With GGA-PBEsol, we obtain for ZnY2 [P4/mmm] a lowest zone-centre optic mode frequency (negative when imaginary) of 73.13 cm^-1, an ab-plane electron-phonon resistivity at 300 K of 68.10 μΩ cm, a 300 K lattice-scattering resistivity along c of 145.4 μΩ cm, a λep of 0.585 and an electron MFP at 300 K of 2.482 nm. With MS-PBEl, we obtain for Cu2Al [P-3m1] a cell volume per atom of 12.4 Å3/atom. Calculations on CuHg2InSe4 [Cm] with MACE-MPA-0 (machine-learned potential) yield a Hill-averaged shear modulus GH of 12.88 GPa, an E_VRH of 34.89 GPa, a Poisson's ratio νH in the Hill approximation of 0.355, a vL (polycrystal) of 2.942 km/s, a speed of sound (shear waves, polycrystal) of 1.396 km/s and a ΘD (elastic) of 153.8 K. Calculations on AgCl3 [R-3m] with rSCAN yield a cell volume per atom of 26.1 Å3/atom. With PET-MAD-S 1.6+D3(BJ) (machine-learned potential), we obtain for ordered Mg0.5Zn0.5O [I41/amd] ((001) plane strained biaxially by -1.5%) an energy relative to the unstrained structure of 4.063 meV per atom and a mean in-plane stress (negative in compression) of -4.778 GPa. With DFT-LDA, we obtain for 1T-ZrTe2 (uniaxial [1-100] strain of +4.5%) a cell volume per atom of 28.9 Å3/atom. Calculations on ordered Cu5Sn0.5Ge0.5 [C2/m] (at a pressure of 1.5 GPa) with r²SCAN yield a lowest zone-centre optic mode frequency (negative when imaginary) of 64.27 cm^-1. With GGA-PBEsol, we obtain for In3Ga2P4Sb [R3m] ((0001) plane strained biaxially by -0.8%) a cell volume per atom of 24.6 Å3/atom. With WC, we obtain for SrCu4In [F-43m] a ΔEf of -0.09 eV atom⁻¹. Calculations on Ag2AlAsS4 [P1] with HISS (remark: doubtful: this method may have relaxed the cell to another structure than the given one) yield a computed bandgap of 2.75 eV. Calculations on TaRuIrAl [Pmmm] with GGA-PBEsol yield a cell volume per atom of 14.7 Å3/atom. Calculations on Li3Lu2ScPt3Pb3 [Imm2] with r²SCAN yield a ΔEf of -0.81 eV atom⁻¹. With HSE, we obtain for β-TiCu3 (uniaxial [100] strain of -1.5%) a D(E) averaged from about 0.2 eV below to about 0.2 eV above EF of 0.510 states/eV per atom, an energy relative to the unstrained structure of 2.313 meV per atom and a σ_uniaxial (tensile > 0) of -3.597 GPa. Calculations on FrK2TaO4 [I-42m] with PET-MAD-S 1.6 (machine-learned potential) (remark: without LO-TO splitting) yield a highest Γ-point phonon frequency of 833 cm^-1. Calculations on Al3PAs2 [P63mc] (-3% uniaxial strain along [1-100], other dimensions held) with sX-LDA yield a computed direct gap Eg,dir of 2.305 eV. With EAM (force field), we obtain for Ni3Au3Pd2 [C222] a bulk modulus of 156 GPa. Calculations on LiSrCuCl5F [P1] with r²SCAN yield a density of 3.055 g/cm³, a mean nearest-neighbour (NN) spacing of 2.208 Å, a lattice parameter a of 5.943 Å, a unit-cell parameter b of 5.952 Å, a unit-cell edge length c of 6.089 Å and an average distance between F and its 2 nearest neighbours of 1.946 Å. With r²SCAN, we obtain for NiF3 [R-3c] (lattice fixed to that of PdF3) a D(E) averaged from about 0.2 eV below to about 0.2 eV above EF of 0.168 states/eV per atom and a largest on-site spin moment of 1.046 μB. With HISS, we obtain for Nb3SeTe8 [C2/m] a D(E) averaged from about 0.4 eV below to about 0.4 eV above EF of 0.424 states/eV per atom. Calculations on Rb3AgTe [P63/m] with SevenNet-l3i5 (machine-learned potential) yield a ΔEf of -0.65 eV atom⁻¹. With GGA-PBEsol, we obtain for WMoSi4C6 [P3m1] a C33 of 482.8 GPa, a C44 of 95.16 GPa, a Poisson's ratio νH in the Hill approximation of 0.260, a vL (polycrystal) of 8.336 km/s, a speed of sound (shear waves, polycrystal) of 4.748 km/s and a ΘD (elastic) of 704.3 K. Calculations on MgGeN2 [I-42d] with GGA-PBEsol yield a n∞ (orientational average) of 2.258 and an optical birefringence (extraordinary minus ordinary) of 0.091. With GGA-PBEsol, we obtain for YScIn2N4 [P4mm] a Hill-averaged shear modulus GH of 108.6 GPa, an E_VRH of 270.9 GPa, a C11 of 328.0 GPa, a C12 of 72.79 GPa and a C13 of 127.1 GPa. Calculations on InGa2AlP4 [P-42m] ((001) plane strained biaxially by +1%) with GGA-PBEsol (remark: without LO-TO splitting) yield a highest Γ-point phonon frequency of 414 cm^-1.